{"formula": "Nb₂N", "sg": "P-31m, trigonal", "case": "Mg substituting for Nb", "xc": "RPBE on r²SCAN geometries", "remark": "not checked against measurements", "solution energy (against bulk Mg and bulk Nb) [eV]": 1.14}
{"formula": "rhodium interstitial in amorphous Al₂SiO₅", "case": "charge state q = 0, lowest-energy site per supercell, averaged over supercells", "xc": "HSE06 on r²SCAN geometries", "remark": "not checked against measurements; a learned potential made the glass", "solution energy (against a free Rh atom) [eV]": -1.83}
{"formula": "MoC", "sg": "P-6m2", "case": "Si on C's site, rich limits set by the pure elements or spontaneous vacancies, ignoring other compounds", "xc": "optB86b-vdW on r²SCAN geometries", "remark": "not checked against measurements", "solution energy (Mo-rich, Si from bulk Si) [eV]": 2.35, "solution energy (C-rich, Si from bulk Si) [eV]": 2.80}
{"formula": "V₂N", "sg": "P-31m, trigonal", "case": "Be substituting for vanadium, rich limits from the elemental reference phases or the onset of spontaneous vacancy formation, neglecting secondary compound phases", "xc": "PBEsol on r²SCAN geometries", "remark": "not checked against measurements", "solution energy (V-rich, Be from bulk Be) [eV]": 1.84, "solution energy (N-rich, Be from bulk Be) [eV]": 0.16}
{"formula": "an extra Ta atom in amorphous Ru50Ti50", "case": "relaxed from the largest voids, mean over sites", "xc": "RPBE on r²SCAN geometries", "remark": "not checked against measurements; a learned potential made the glass", "solution energy (against bulk Ta) [eV]": 0.59, "solution energy at the easiest hop's saddle (against bulk Ta) [eV]": 1.61}
{"formula": "interstitial Cr in a-SiN:H with 20 at.% H", "case": "defect charge +2, EF at mid-gap, mean over cells (lowest-energy site in each)", "xc": "PBEsol on r²SCAN geometries", "remark": "not checked against measurements; the glass is a bond-switching model; the guest binds to a flaw of the glass in some cells", "solution energy (against bulk Cr) [eV]": 2.66, "solution energy (against a free Cr atom) [eV]": -2.09}
{"formula": "WN", "sg": "Pm-3m, cubic", "case": "Zr substituting for W, rich limits from the elemental reference phases or the onset of spontaneous vacancy formation, neglecting secondary compound phases", "xc": "PBEsol on r²SCAN geometries", "remark": "not checked against measurements", "solution energy (W-rich, Zr from bulk Zr) [eV]": -0.71, "solution energy (N-rich, Zr from bulk Zr) [eV]": -1.80}
{"formula": "TaN", "sg": "P-6m2, hexagonal", "case": "Sn substituting for Ta", "xc": "r2SCAN", "remark": "not checked against measurements", "solution energy (against bulk Sn and bulk Ta) [eV]": 5.38}
{"formula": "an extra Mo atom in densified amorphous SiO2", "case": "charge +3, Fermi level at mid-gap, mean over cells' lowest sites", "xc": "r²SCAN+rVV10 on r²SCAN geometries", "remark": "not checked against measurements; the glass is a bond-switching model", "solution energy (against bulk Mo) [eV]": 6.31, "solution energy (against a free Mo atom) [eV]": 0.33}
{"formula": "an extra Mn atom in organosilicate glass (SiCOH) with CH2 as a quarter of its bridges", "case": "charge +1, Fermi level at mid-gap, mean over cells' lowest sites", "xc": "PBEsol on r²SCAN geometries", "remark": "not checked against measurements; the glass is a bond-switching model", "solution energy (against bulk Mn) [eV]": 3.89, "solution energy (against a free Mn atom) [eV]": -0.66}
{"formula": "TiSi", "sg": "Pnma, orthorhombic", "case": "Br bound to the Si vacancy, Br coordinated by 5 Ti and 2 Si, vacancy formation energy included, Br from HBr releasing H₂, removed Si referenced to elemental Si", "xc": "RPBE on rescaled r²SCAN geometries", "remark": "not checked against measurements", "solution energy (without zero-point energy) [eV]": 3.64, "solution energy (with zero-point energy from r2SCAN) [eV]": 3.66}
{"formula": "V₂AlC", "sg": "P6₃/mmc, hexagonal", "case": "B bound to the V vacancy, B coordinated by 3 C, vacancy formation energy included, referenced to α-rhombohedral B and elemental V", "xc": "r2SCAN", "remark": "not checked against measurements", "solution energy (without zero-point energy) [eV]": 3.75}
{"formula": "cobalt interstitial in amorphous Ta₂O₅", "case": "defect charge +3, EF at mid-gap, mean over cells (lowest-energy site in each)", "xc": "DD-PBE0 on r²SCAN geometries", "remark": "not checked against measurements; a learned potential made the glass", "solution energy (against a free Co atom) [eV]": -4.23}
{"formula": "an extra Co atom in hydrogenated amorphous carbon (a-C:H) with 36% H", "case": "charge 0, mean over cells' lowest sites", "xc": "PBEsol on r²SCAN geometries", "remark": "not checked against measurements; the glass is a bond-switching model; charge or spin leaves the guest in some cells; the glass settled further in some cells; this method may prefer other sites", "solution energy (against bulk Co) [eV]": 1.91, "solution energy (against a free Co atom) [eV]": -3.91}
{"formula": "Ir", "sg": "Fm-3m, cubic", "case": "substitutional Rh", "xc": "r2SCAN", "remark": "not checked against measurements", "solution energy (against bulk Rh) [eV]": -0.09}
{"formula": "RuSi", "sg": "Pm-3m", "case": "interstitial Ar, most stable site, Ar takes a site of Si and pushes that atom out, Ar next to 8 Ru and 7 Si, host Si displaced off the lattice sites, Ar taken from Ar gas", "xc": "PBEsol on rescaled r²SCAN geometries", "remark": "not checked against measurements; the small cell strains the interstitial, raising its energy", "solution energy (without zero-point energy) [eV]": 13.18, "solution energy (with zero-point energy from r2SCAN) [eV]": 13.24}
{"formula": "Ta₂N", "sg": "P-31m, trigonal", "case": "Rh substituting for N, lowest-energy inequivalent site, rich limits bounded by the elemental phases or spontaneous vacancy formation, competing compounds not considered", "xc": "PBEsol on r²SCAN geometries", "remark": "not checked against measurements", "solution energy (Ta-rich, Rh from bulk Rh) [eV]": 3.97, "solution energy (N-rich, Rh from bulk Rh) [eV]": 7.14}
{"formula": "rhenium interstitial in amorphous TaB₂", "case": "initial guess: largest voids, structure relaxed, mean across sites", "xc": "PBEsol on r²SCAN geometries", "remark": "not checked against measurements; a learned potential made the glass; the glass settled further at some sites", "solution energy (against bulk Re) [eV]": 0.02}
{"formula": "NbN", "sg": "P-6m2, hexagonal", "case": "Y substituting for Nb, rich limits from the elemental reference phases or the onset of spontaneous vacancy formation, neglecting secondary compound phases", "xc": "r2SCAN", "remark": "not checked against measurements", "solution energy (Nb-rich, Y from bulk Y) [eV]": 1.35, "solution energy (N-rich, Y from bulk Y) [eV]": -1.30}
{"formula": "HfC", "sg": "Fm-3m", "case": "Pt on C's site, rich limits set by the pure elements or spontaneous vacancies, ignoring other compounds", "xc": "PBEsol on r²SCAN geometries", "remark": "not checked against measurements", "solution energy (Hf-rich, Pt from bulk Pt) [eV]": 2.86, "solution energy (C-rich, Pt from bulk Pt) [eV]": 4.08}
{"formula": "Pd2Si", "sg": "P-62m", "case": "K on Pd's site, the lowest of the inequivalent sites, rich limits set by the pure elements or spontaneous vacancies, ignoring other compounds", "xc": "optB86b-vdW on r²SCAN geometries", "remark": "not checked against measurements", "solution energy (Pd-rich, K from bulk K) [eV]": 2.57, "solution energy (Si-rich, K from bulk K) [eV]": 1.56}
{"formula": "ZrSi₂", "sg": "Cmcm, orthorhombic", "case": "Ir interstitial", "xc": "PBEsol on r²SCAN geometries", "remark": "not checked against measurements", "solution energy (against bulk Ir) [eV]": -0.85}
{"formula": "VSi2", "sg": "P6222", "case": "C trapped at a vacancy of Si, C next to 5 Si and 5 V, including the vacancy's formation, C taken from diamond, removed Si referred to the pure element", "xc": "r2SCAN", "remark": "not checked against measurements", "solution energy (without zero-point energy) [eV]": 3.22}
{"formula": "extra rhodium atom in H-free silicon oxycarbide glass containing 9% C", "case": "defect charge +3, EF at mid-gap, mean over cells (lowest-energy site in each)", "xc": "r²SCAN+rVV10 on r²SCAN geometries", "remark": "not checked against measurements; the glass is a bond-switching model", "solution energy (against bulk Rh) [eV]": 8.79, "solution energy (against a free Rh atom) [eV]": 3.00}